Computed values

Crystal  Space group  Method  E_form [eV/atom]
monoclinic ordered Zr0.5Ti0.5S3  P21/m  r2SCAN+rVV10  -1.28